{"formula": "rutile-structured TiO₂ with 2 indium substituted for titanium and 1 missing oxygen atom per 16 formula units", "case": "minimum-energy configuration among those tried, relaxed to σ = 0, SG P1, ideal rutile axes a ≤ b, one domain, 0 K, constant strain", "xc": "DFT-LDA", "remark": "the same calculation in r2SCAN+rVV10 missed its lab check; the rutile cell can't hold a distortion that may lower it; undoped rutile TiO2 comes out much too soft", "mean static permittivity": 90.6, "static permittivity along a": 57.5, "static permittivity along b": 57.4, "static permittivity along c": 157}
{"formula": "Ti-doped polar orthorhombic Hf₀.₇₅Zr₀.₂₅O₂ (Pca2₁) with Ti on 6.25% of cation sites", "case": "0 GPa, Hf₂₃Zr₇Ti₂O₆₄ quasirandom supercell, single configuration", "xc": "r2SCAN meta-GGA", "mean static permittivity (at fixed strain)": 25.2, "static permittivity along the long axis a (at fixed strain)": 21.6, "static permittivity along b (at fixed strain)": 27.7, "static permittivity along the polar axis c (at fixed strain)": 26.3}
{"formula": "polar orthorhombic (Pca21) Hf0.5Zr0.5O2 with Zn on 6.25% of the cation sites and W on 6.25% of the cation sites", "case": "stress-free, one quasi-random Hf14Zr14Zn2W2O64 cell", "xc": "HSE06 hybrid DFT", "mean static permittivity (at fixed strain)": 24.7, "static permittivity along the long axis a (at fixed strain)": 20.7, "static permittivity along b (at fixed strain)": 27.2, "static permittivity along the polar axis c (at fixed strain)": 26.2}
{"formula": "perovskite SrTiO3 with 1 Ca for Sr and 1 Hf for Ti in 8 formula units", "case": "one quasi-random cell, stress-free, space group P1, pseudocubic axes a ≤ b ≤ c, single domain at 0 K and fixed strain", "xc": "GGA-PBEsol", "remark": "the same calculation in r2SCAN+rVV10 missed its lab check; the perovskite cell's tilts and polarity may come from its cation order; functionals disagree over twofold along one direction; the cell is polar, so this may be a frozen ferroelectric's response; omits the quantum motion that keeps real SrTiO3 non-polar", "mean static permittivity": 107, "static permittivity along a": 100, "static permittivity along b": 142, "static permittivity along c": 79.0}
{"formula": "P21/c ZrO₂ with 3.12% of the cations replaced by Ba and 3.12% by W", "case": "0 GPa, Zr₃₀BaWO₆₄ quasirandom supercell, single configuration", "xc": "r2SCAN meta-GGA", "mean static permittivity (at fixed strain)": 21.9, "lowest principal static permittivity (at fixed strain)": 17.7, "middle principal static permittivity (at fixed strain)": 23.1, "highest principal static permittivity (at fixed strain)": 24.9}
{"formula": "Y/P co-doped tetragonal HfO₂ (P42/nmc) with 6.25% Y and 6.25% P on the cation sites", "case": "0 GPa, Hf₂₈Y₂P₂O₆₄ quasirandom supercell, single configuration", "xc": "HSE06 hybrid DFT", "remark": "the same calculation in r2SCAN+rVV10 missed its lab check; the tetragonal cell is distorted, and is tetragonal only on average", "mean static permittivity (at fixed strain)": 29.5, "lowest principal static permittivity (at fixed strain)": 22.4, "middle principal static permittivity (at fixed strain)": 31.6, "highest principal static permittivity (at fixed strain)": 34.7}
{"formula": "polar o-Hf₀.₇₅Zr₀.₂₅O₂ with 6.25% of the cations replaced by Ca and 3.12% of the O sites left vacant as compensation", "case": "0 GPa, Hf₂₃Zr₇Ca₂O₆₂ quasirandom supercell, single configuration", "xc": "r2SCAN meta-GGA", "mean static permittivity (at fixed strain)": 22.2, "static permittivity along the long axis a (at fixed strain)": 19.8, "static permittivity along b (at fixed strain)": 23.0, "static permittivity along the polar axis c (at fixed strain)": 23.8}
{"formula": "P21/c Hf₀.₂₅Zr₀.₇₅O₂ with 6.25% of the cations replaced by La, charge-balanced by O vacancies at 1.56% site concentration", "case": "0 GPa, Zr₂₃Hf₇La₂O₆₃ quasirandom supercell, single configuration", "xc": "GGA-PBEsol", "mean static permittivity (at fixed strain)": 20.9, "lowest principal static permittivity (at fixed strain)": 17.3, "middle principal static permittivity (at fixed strain)": 21.9, "highest principal static permittivity (at fixed strain)": 23.4}
{"formula": "rutile-structured TiO₂ with Ti-site co-substitution of 1 Ga and 1 Sb per 16-f.u. supercell", "case": "lowest-energy configuration found, zero stress, Fmm2, ideal rutile axes a ≤ b, single domain at 0 K, clamped strain", "xc": "GGA-PBEsol", "remark": "the same calculation in r2SCAN+rVV10 missed its lab check; a very soft mode makes the permittivity uncertain along one axis; functionals disagree over twofold along one direction; the cell is polar, so this may be a frozen ferroelectric's response; its symmetry isn't settled; undoped rutile TiO2 comes out much too soft", "mean static permittivity": 1880, "static permittivity along a": 2000, "static permittivity along b": 2000, "static permittivity along c": 1650}
{"formula": "polar orthorhombic (Pca21) Hf0.5Zr0.5O2 with Y on 9.38% of the cation sites and V on 9.38% of the cation sites", "case": "stress-free, one quasi-random Hf13Zr13Y3V3O64 cell", "xc": "GGA-PBEsol", "remark": "the polar phase is strongly distorted", "mean static permittivity (at fixed strain)": 35.2, "static permittivity along the long axis a (at fixed strain)": 28.0, "static permittivity along b (at fixed strain)": 34.1, "static permittivity along the polar axis c (at fixed strain)": 43.5}
{"formula": "anatase TiO₂:Er,Ta (1 Er and 1 Ta at Ti sites, 16-formula-unit cell)", "case": "lowest-energy configuration in the search, zero-stress geometry, symmetry P1, a ≤ b along the parent anatase axes, single-domain crystal at constant strain, 0 K", "xc": "r²SCAN+rVV10 with PBEsol's Born charges and ε∞", "remark": "this method missed its lab check; the cell is polar, so this may be a frozen ferroelectric's response", "mean static permittivity": 48.3, "static permittivity along a": 55.0, "static permittivity along b": 62.9, "static permittivity along c": 27.1}
{"formula": "anatase TiO₂:Mg,W (1 Mg and 1 W at Ti sites, 16-formula-unit cell)", "case": "lowest-energy configuration found, zero stress, Pmm2, a ≤ b along the ideal anatase axes, single domain, 0 K, clamped (constant strain)", "xc": "GGA-PBEsol", "remark": "the same calculation in r2SCAN+rVV10 missed its lab check", "mean static permittivity": 51.6, "static permittivity along a": 77.0, "static permittivity along b": 52.1, "static permittivity along c": 25.6}
{"formula": "Y-substituted perovskite BaZrO₃ (1 Y_Zr + 1 H_i per 8 f.u.)", "case": "minimum-energy configuration among those sampled, fully optimized, P1 symmetry, a ≤ b ≤ c in pseudocubic notation, monodomain, clamped-cell response at 0 K", "xc": "GGA-PBEsol", "remark": "the same calculation in r2SCAN+rVV10 missed its lab check; the cell is polar, so this may be a frozen ferroelectric's response", "mean static permittivity": 51.4, "static permittivity along a": 45.4, "static permittivity along b": 61.8, "static permittivity along c": 47.0}
{"formula": "t-phase Hf₀.₇₅Zr₀.₂₅O₂ (P42/nmc) with 6.25% Gd (cation-site basis) and 1.56% compensating O vacancies (O-site basis)", "case": "0 GPa, Hf₂₃Zr₇Gd₂O₆₃ quasirandom supercell, single configuration", "xc": "r2SCAN meta-GGA", "remark": "the same calculation in r2SCAN+rVV10 missed its lab check", "mean static permittivity (at fixed strain)": 61.9, "lowest principal static permittivity (at fixed strain)": 20.7, "middle principal static permittivity (at fixed strain)": 71.7, "highest principal static permittivity (at fixed strain)": 93.4}
{"formula": "P21/c Hf₀.₂₅Zr₀.₇₅O₂ with 12.5% of the cations replaced by La, charge-balanced by O vacancies at 3.12% site concentration", "case": "0 GPa, Zr₂₁Hf₇La₄O₆₂ quasirandom supercell, single configuration", "xc": "r²SCAN+rVV10", "mean static permittivity (at fixed strain)": 20.3, "lowest principal static permittivity (at fixed strain)": 17.5, "middle principal static permittivity (at fixed strain)": 20.9, "highest principal static permittivity (at fixed strain)": 22.5}
{"formula": "rock-salt-structured CaO with Ca-site Mg substitution (4 in 16 f.u.)", "case": "one SQS configuration, stress-free cell, SG Cm, axes ordered a ≤ b ≤ c (pseudocubic), single domain, 0 K, fixed strain", "xc": "DFT-LDA", "remark": "the same calculation in r2SCAN+rVV10 missed its lab check", "mean static permittivity": 21.5, "static permittivity along a": 16.6, "static permittivity along b": 16.6, "static permittivity along c": 31.4}
{"formula": "P21/c HfO₂ with 12.5% of the cations replaced by Al and 6.25% by Mo", "case": "0 GPa, Hf₂₆Al₄Mo₂O₆₄ quasirandom supercell, single configuration", "xc": "GGA-PBEsol", "mean static permittivity (at fixed strain)": 22.5, "lowest principal static permittivity (at fixed strain)": 15.7, "middle principal static permittivity (at fixed strain)": 20.3, "highest principal static permittivity (at fixed strain)": 31.3}
{"formula": "polar orthorhombic (Pca21) ZrO2 with Sr on 3.12% of the cation sites, compensating vacancies on 1.56% of the O sites and uncompensated vacancies on 1.56% of the O sites", "case": "stress-free, one quasi-random Zr31SrO62 cell", "xc": "HSE06 hybrid DFT", "remark": "not checked against measurements", "mean static permittivity (at fixed strain)": 25.3, "mean optical permittivity": 4.79, "static permittivity along the long axis a (at fixed strain)": 21.4, "static permittivity along b (at fixed strain)": 26.4, "static permittivity along the polar axis c (at fixed strain)": 28.0}
{"formula": "Sr-site-substituted SrTiO₃ in the perovskite structure (4 Ba per 8 f.u.)", "case": "one quasi-random cell, (111) film at -2% biaxial strain, space group Cc, pseudocubic axes a ≤ b ≤ c, single domain at 0 K and fixed strain", "xc": "r²SCAN+rVV10 with PBEsol's Born charges and ε∞", "remark": "this method missed its lab check; functionals disagree over twofold along one direction; functionals disagree on whether it's polar; for one orientation of the dopants; the cell is polar, so this may be a frozen ferroelectric's response; omits the quantum motion that keeps real SrTiO3 non-polar", "mean static permittivity": 153, "static permittivity normal to the film": 147, "static permittivity along a": 150, "static permittivity along b": 150, "static permittivity along c": 158}
{"formula": "perovskite BaZrO3 with 1 Ba for Zr and 1 O vacancy in 8 formula units", "case": "lowest arrangement found, stress-free, space group P1, pseudocubic axes a ≤ b ≤ c, single domain at 0 K and fixed strain", "xc": "r²SCAN+rVV10 with PBEsol's Born charges and ε∞", "remark": "this method missed its lab check; a very soft mode makes the permittivity uncertain along one axis; the cell is polar, so this may be a frozen ferroelectric's response", "mean static permittivity": 47.9, "static permittivity along a": 38.4, "static permittivity along b": 49.9, "static permittivity along c": 55.4}
{"formula": "Y/V co-doped tetragonal HfO₂ (P42/nmc) with 9.38% Y and 9.38% V on the cation sites", "case": "0 GPa, Hf₂₆Y₃V₃O₆₄ quasirandom supercell, single configuration", "xc": "r²SCAN+rVV10", "remark": "this method missed its lab check; the tetragonal cell is distorted, and is tetragonal only on average; the cell is held, and may deform if free", "mean static permittivity (at fixed strain)": 37.6, "lowest principal static permittivity (at fixed strain)": 23.4, "middle principal static permittivity (at fixed strain)": 39.6, "highest principal static permittivity (at fixed strain)": 49.7}
{"formula": "anatase TiO2 with 1 C for Ti in 16 formula units", "case": "stress-free, space group P1, the ideal anatase cell's axes a ≤ b, single domain at 0 K and fixed strain", "xc": "DFT-LDA", "remark": "the same calculation in r2SCAN+rVV10 missed its lab check; the cell is polar, so this may be a frozen ferroelectric's response", "mean static permittivity": 37.9, "static permittivity along a": 43.8, "static permittivity along b": 45.8, "static permittivity along c": 24.2}
{"formula": "polar orthorhombic (Pca21) Hf0.5Zr0.5O2 with Al on 6.25% of the cation sites and F on 3.12% of the anion sites", "case": "stress-free, one quasi-random Hf15Zr15Al2O62F2 cell", "xc": "r²SCAN+rVV10", "mean static permittivity (at fixed strain)": 22.6, "static permittivity along the long axis a (at fixed strain)": 19.0, "static permittivity along b (at fixed strain)": 24.2, "static permittivity along the polar axis c (at fixed strain)": 24.7}
{"formula": "monoclinic (P21/c) ZrO2 with Sr on 3.12% of the cation sites, compensating vacancies on 1.56% of the O sites and uncompensated vacancies on 3.12% of the O sites", "case": "stress-free, one quasi-random Zr31SrO61 cell", "xc": "GGA-PBEsol", "remark": "not checked against measurements", "mean static permittivity (at fixed strain)": 21.7, "mean optical permittivity": 6.19, "lowest principal static permittivity (at fixed strain)": 17.7, "middle principal static permittivity (at fixed strain)": 22.2, "highest principal static permittivity (at fixed strain)": 25.1}